| Compound | Space group | System | Theory | Small-strain Young's modulus [GPa] |
|---|---|---|---|---|
| BP | F-43m | in tension along [110], other stresses relaxed | r²SCAN | 401 |
| NiGe | Pnma | MnP-type structure, axes b < a < c, in tension along [100], other stresses relaxed | r²SCAN | 139 |